DFT results

At the BEEF-vdW level, Cd3ZnS3Te [P3m1] ((0001) in-plane biaxial strain of -1.5%) shows a ΔE vs. the undeformed cell of 3.530 meV/atom and a direction-averaged in-plane stress σip (positive for tension) of -1.201 GPa.
At the DFT-PBEsol level, PdCu4Sn [F-43m] (remark: without LO-TO splitting) shows a maximum zone-center phonon frequency (no LO-TO splitting) of 341 1/cm.
According to r2SCAN+D3(BJ), Cu2TeI6 [R-3] has an atomic volume of 35.3 Å^3/atom.
At the PBEsol+U level, Hg6SSe2Te3 [P3m1] shows a calculated bandgap energy of 0.00 eV.
At the PET-OMat-S (machine-learned potential) level, Al5P3Sb2 [R3m] ((10-10) in-plane biaxial strain of -1.5%) shows a frequency of the lowest Γ-point optical mode (negative values denote imaginary frequencies) of 35.58 1/cm.
According to DFT-PBEsol, MgAl2SnAs4 [I-42m] has a C33 of 87.07 GPa, a C44 of 37.88 GPa, a maximum zone-centre phonon frequency ω_max of the modelled cell of 346.0 1/cm, a Poisson's ratio (Voigt–Reuss–Hill average) of 0.296, an aggregate compressional wave velocity VP of 4.908 km s⁻¹ and a transverse sound velocity vt of the polycrystalline aggregate of 2.641 km s⁻¹.
According to r2SCAN+SOC, HfTa2Nb2 [C2/m] has an atomic volume of 18.8 Å^3/atom.
According to DFT-r2SCAN, Ge6SiC [R3m] (-1% axial strain in the [0001] direction) has an atomic volume of 19.6 Å^3/atom.
At the rVV10 level, Pb2CdI6 [P-31m] ((0001) in-plane biaxial strain of -2.25%, no out-of-plane cell relaxation) (remark: without LO-TO splitting) shows a maximum zone-center phonon frequency (no LO-TO splitting) of 120 1/cm.
According to DFT (LDA), Mg6Ga2N [Fm-3m] has a frequency of the lowest Γ-point optical mode (negative values denote imaginary frequencies) of 71.40 1/cm.
According to PET-OMAD-S (machine-learned potential), TaV2SiC4 [P3m1] has a C44 of 54.52 GPa, a Poisson's ratio (Voigt–Reuss–Hill average) of 0.337, an aggregate compressional wave velocity VP of 6.944 km s⁻¹, a transverse sound velocity vt of the polycrystalline aggregate of 3.445 km s⁻¹ and a Debye temperature from elastic constants of 507.4 K.
At the DFT (LDA) level, Sr2NiO3 [Immm] (remark: doubtful: it includes the strain energy of another functional's geometry) shows a heat of formation of -2.51 eV/atom.
According to DFT (LDA), AlGa3P2Sb2 [C2] (-1% biaxial strain in the (100) plane) has a calculated minimum direct band gap of 1.000 eV.
According to DFT-PBEsol, B2NP [I-42d] has a transverse sound velocity vt of the polycrystalline aggregate of 8.320 km s⁻¹ and a Debye temperature from elastic constants of 1333 K.
At the DFT-r2SCAN level, YSc5AlN7 [R3m] (-3% uniaxial strain along [1-100], other dimensions held) shows a ΔE vs. the undeformed cell of 13.83 meV/atom and a uniaxial stress (tension positive) of -13.35 GPa.
According to DFT-PBEsol, TaMnCoGa [F-43m] has an electronic DOS in a window of about ±0.4 eV centered on the Fermi energy of 0.505 states/eV per atom.
At the WC level, La2Cu [Pnnm] shows an electronic DOS in a window of about ±0.4 eV centered on the Fermi energy of 1.588 states/eV per atom.
At the DFT-r2SCAN level, K2CdSnS4 [C2] (+0.8% axial strain in the [010] direction) shows a d_max from K to its first coordination shell of 3.545 Å and an average Poisson strain of -0.223 %.
According to DFT (LDA), Mn3Si4 [I4/mmm] has an electronic DOS in a window of about ±0.2 eV centered on the Fermi energy of 0.643 states/eV per atom.
At the HSE06+D3(BJ) level, OsOBr2 [Immm] shows a heat of formation of -0.58 eV/atom.
At the PBEsol+U level, Cd3Zn2SeTe4 [I-4m2] shows an electron effective mass m* of 0.06 m₀.
At the DFT-PBEsol level, K2Mg2AsP [P4mm] (1 + 1 superlattice) shows an atomic volume of 25.5 Å^3/atom.
According to DFT-r2SCAN, Ga4SiO8 [C2/m] (+3% biaxial strain in the (001) plane) has an atomic volume of 10.9 Å^3/atom.
At the optB88-vdW level, β-Nb2N [P-31m] shows an atomic volume of 13.8 Å^3/atom.
According to r2SCAN+D3(BJ), Al2C [P63/mmc] has an atomic volume of 13.0 Å^3/atom.
At the DFT-PBEsol level, V3Mo [P4/mmm] (remark: without LO-TO splitting) shows a maximum zone-center phonon frequency (no LO-TO splitting) of 296 1/cm.
At the DFT-r2SCAN level, Ge3As4 [Fd-3m] shows an electronic DOS in a window of about ±0.4 eV centered on the Fermi energy of 0.527 states/eV per atom.
According to PET-OMat-S (machine-learned potential), Ga5PSb4 [R3m] has a frequency of the lowest Γ-point optical mode (negative values denote imaginary frequencies) of 33.56 1/cm.
At the N12 level, PdAu3Zn4 [P4/mmm] shows an electronic DOS in a window of about ±0.2 eV centered on the Fermi energy of 0.276 states/eV per atom.
At the SevenNet-0 (machine-learned potential) level, RbKO [F-43m] (remark: without LO-TO splitting) shows a maximum zone-center phonon frequency (no LO-TO splitting) of 148 1/cm.
According to PBEsol+D3(BJ), Cd2HgZnSe4 [Pmm2] has a hole conductivity effective mass (directional harmonic mean) of 0.107 m₀.
At the DFT-HSE06 level, GaAlB2N4 [Amm2] ((001) in-plane biaxial strain of -0.75%) shows an atomic volume of 8.1 Å^3/atom.